Calculated properties

Q: What does PBEsol ΔSCF on r2SCAN+rVV10 geometries give for a Cl atom (in ClH2Si; bonded to Si) of reacted SiH2Cl2 (split into ClH4NSi (with NH2 from the slab, with no bond to the surface) and Cl (on Si)) on Si(100)-(2×1), with one NH2 and one H on each dimer, and every NH2 on the same side of the row (coverage 0.85 per nm²) (remark: not checked against measurements; other products may be lower)?
A: The EB(Cl 2p3/2) − EB(Cl 2p3/2, Cl bonded to Si in SiH₂Cl₂ gas) is -2.54 eV.

Q: What does transition-state theory on r2SCAN+rVV10 give for the reaction Et* + H* → C2H6 (ligand's removal by adsorbed hydrogen; following C2H6 → Et* + H*) on clean (111) surface of Rh (0.99 nm² simulation cell) (remark: not checked against measurements; r2SCAN+rVV10's magnetism here may be an artefact)?
A: The log10 of the rate constant in s⁻¹ at 100 °C is 4.9, the log10 of the rate constant in s⁻¹ at 200 °C is 6.8, the log10 of the rate constant in s⁻¹ at 300 °C is 8.1 and the log10 of the rate constant in s⁻¹ at 400 °C is 9.0.

Task: estimate the scalar-relativistic Hartree-Fock result for an isolated neutral I–Hg atom pair (spin-polarized (unrestricted), lowest state found) (remark: unlike r2SCAN's).
Answer: Nα − Nβ at R = 0.6 Å 5 and Nα − Nβ at R = 0.9 Å 3

Task: estimate the LAK with a full core hole on r2SCAN geometries result for an O atom (neighbours In at 2.08 Å (which has 4 O), In at 2.10 Å (5 O), In at 2.23 Å (5 O), In at 2.56 Å (6 O)) in amorphous InGaZnO4 of low density (4.75 g/cm³) (defect-free, quenched sample 1, 1 eV broadening, energy scale calibrated to ZnO's measured peak) (remark: such values missed their lab check; a learned potential made the glass).
Answer: O K-edge absorption onset at a cross section of 0.25 Mb 531.35 eV, O K-edge XAS intensity-weighted average energy (IWAE, 528–548 eV) 538.28 eV, 1st peak energy in O K-XANES (of 4 peaks) 532.6 eV, energy of the 2nd of 4 peaks in the O K-edge XANES 538.4 eV, energy position of peak 3 of 4 in the O K-edge absorption spectrum 541.0 eV and photon energy of the 4th of 4 absorption maxima at the oxygen K edge 546.0 eV

Task: estimate the r2SCAN + T-matrix and Boltzmann transport result for a P-for-O substitution in alpha-Al₂O₃ (orientationally averaged, 1×10²⁰ cm⁻³ defects in the +5 charge state, P displaced on relaxation into an interstitial–vacancy-like pair, without phonon–carrier scattering) (remark: this method missed its lab check on dopants that give free carriers; the defect's scattering is probably a little low).
Answer: reduction in lattice thermal conductivity at room temperature 40 % and defect contribution to the thermal resistivity at room temperature 17 m K/kW

Q: What does r2SCAN+rVV10 give for the etch step *ReBr + *Br → ReBr2(g) (the Re is an adatom, and takes Br from the terrace) on Re(0001) with 1.0×10¹⁴ Br/cm² on its terrace (in-plane supercell area: 1.05 nm2)?
A: The TS Bader partial charge on the reacting Br atom is -0.46 e.

Q: What does r2SCAN + transition-state theory with a kT/h prefactor give for a regular Ge-Ge bond site in the near-interface region of Ge(001) with a nitrided GeO₂ dielectric (1.1 Å into the Ge from interface 2, total charge 0, reaction: Ge-Ge + H2 → Ge-H + H-Ge) (remark: one path at one site in one model; not checked against measurements)?
A: The log10 kf (kf in s⁻¹, ZPE-corrected) at 125 °C is -18.9, the log10 kf (kf in s⁻¹, ZPE-corrected) at 400 °C is -5.7, the decadic logarithm of the ZPVE-corrected rate constant of the reverse reaction in s⁻¹ at 125 °C is -8.1 and the decadic logarithm of the ZPVE-corrected rate constant of the reverse reaction in s⁻¹ at 400 °C is 0.7.

Q: What does ωB97M-V//ωB97X-D3(BJ) give for the unimolecular decomposition of isolated Cr(PF₃)⁺ to PF₃ and Cr⁺ (remark: not checked against measurements)?
A: The ΔE_diss(0 K) is 0.81 eV.

Task: estimate the r2SCAN+rVV10 result for P42/nmc-phase Hf₀.₅Zr₀.₅O₂ with 3.12% O-site vacancies left uncompensated (film constrained in plane to the (001) net of the polar phase, biaxially strained by 0%, own lowest-energy orientation, alloy modeled by one Hf₁₆Zr₁₆O₆₂ SQS).
Answer: mean Born dynamical charge of Hf 5.38 e, mean Born dynamical charge of Zr 5.11 e and mean Born dynamical charge of O -2.71 e

Task: estimate the HSE06 on r2SCAN+rVV10 geometries result for ZB Al₀.₆₇Sc₀.₃₃N containing 8.33% indium (cation basis) (σ = 0, single SQS configuration, Al₂₈Sc₁₆In₄N₄₈) (remark: not checked against measurements).
Answer: total energy relative to the wurtzite structure 98.0 meV per formula unit

Task: estimate the PBEsol ΔSCF on r2SCAN+rVV10 geometries result for a surface W atom (bonded to 10 W, and to S of the adsorbate; level with the adsorbate-free surface's top heavy atom; one of 2 alike) beside reacted BuSH (split into C4H9S (on W) and H (on W)) on bare W(110) (coverage 0.88 per nm²) (remark: its lab check passed, but had no case like this; other products may be lower).
Answer: EB(W 4f7/2) (EF = 0, calibrated to one experimental line) 31.20 eV and tungsten 4f7/2 core-electron binding energy shift (ΔCEBE) from the same level in the substrate -0.19 eV

Q: What does LAK on r2SCAN geometries give for a Zn atom (bonded to 4 O; 3.51 Å from the defect) at an O vacancy holding one H (charge -1; as H on metal; the missing O was bonded to 2 Ga and 1 Zn; nearest metals Zn at 1.6 Å, Ga at 1.8 Å, Zn at 3.0 Å, Ga at 3.2 Å and Zn at 3.3 Å) in amorphous GaZnO_x (Ga/Zn = 1/2) (remark: such values missed their lab check; a learned potential made the glass; metals trap two of the electrons, and in HSE06 such forms are almost never as stable as charge +1; the sign means little, as η is near 1)?
A: The ⁶⁷Zn quadrupole coupling constant (C_Q) is 22.7 MHz.

Q: What does PBEsol give for a Mo(110)/monoclinic HfO₂(010)/Mo(110) heterostructure with 5.6 added O atoms per nm² and Y replacing one Hf atom (7-fold O-coordinated site in m-HfO₂, 3.0 Å from the electrode's outermost plane at interface 1, 9.4×10¹³ cm⁻²) (remark: one site in one model; includes another atom's leaving its site; not checked against measurements)?
A: The formation energy at the electrode's Fermi level (against hcp Y and hcp Hf) is -0.20 eV.

Q: What does PBEsol ΔSCF on r2SCAN+rVV10 geometries give for a C atom (bonded to 3 H and Si, and to Ta of the surface) of intact adsorbed SiMe2(NMe2)2 on clean (100) facet of the cubic polymorph of TaN (distorted structure) (adsorption density 0.65 nm⁻²) (remark: not checked against measurements; the thin slab distorts; the surface is metastable, as it has a lower form; partly dissociated, with a bond stretched by over 18%; the slab is probably too thin, so it may be 0.4 eV off)?
A: The EB(C 1s) + Φ(adsorbate-free surface) − EB(C 1s, C bonded to 3 H and Si in SiMe2(NMe2)2 gas) is -0.93 eV.

Q: What does ωB97X-D3(BJ) give for gaseous RuF2Cl⁺ (quintet, cation of: chlorodifluororuthenium) (remark: a ground state's spin is unsure)?
A: The ω_harm (mode 1 of 6, numbered by increasing wavenumber) is 133 cm⁻¹, the ω_harm (mode 2 of 6, numbered by increasing wavenumber) is 168 cm⁻¹, the ω_harm (mode 3 of 6, numbered by increasing wavenumber) is 200 cm⁻¹, the ω_harm (mode 4 of 6, numbered by increasing wavenumber) is 496 cm⁻¹, the ω_harm (mode 5 of 6, numbered by increasing wavenumber) is 730 cm⁻¹ and the ω_harm (mode 6 of 6, numbered by increasing wavenumber) is 786 cm⁻¹.

Task: estimate the transition-state theory on r2SCAN+rVV10 result for the reaction CHO2* → H* + CO2 at a full inhibitor layer of HCOOH (bound by HCOOH → CHO2* + ½ H2; 5.6 per nm²) on bare TiN(100) (1.78 nm² cell) (remark: this method missed its lab check on layers' densities and losses; a higher saddle may lie on the way).
Answer: Arrhenius activation energy of the forward reaction at 250 °C 2.08 eV, log10 of the forward pre-exponential factor (in s⁻¹) at 250 °C 14.4, log10[k₊ (s⁻¹)] for the forward reaction at 250 °C -5.7 and base-10 logarithm of the reverse rate coefficient in s⁻¹ at 250 °C 12.1